DFT results

Sc5HfZr2 (Pbam)
functional: r²SCAN
hyperbolic window width: 0.00 eV
mean imaginary dielectric constant ε₂ due to interband transitions at wavelengths of 800 to 2500 nm: 44

La4CS3 (P2/c)
functional: r²SCAN
orbital-resolved DOS at EF for La 5d (eV⁻¹ per La atom): 0.58
orbital-resolved DOS at EF for La 4f (eV⁻¹ per La atom): 0.097
orbital-resolved DOS at EF for C 2p (eV⁻¹ per C atom): 0.11
orbital-resolved DOS at EF for S 3p (eV⁻¹ per S atom): 0.053

Hf6CoSn2 (P-62m)
functional: r²SCAN
worst-axis resistivity scaling figure of merit ρ0 × λ: 57.2 ×10⁻¹⁶ Ω m²

Tl3PaPu3Se8 (R-3m)
functional: r2SCAN+rVV10
ΔHf: -1.4 eV per atom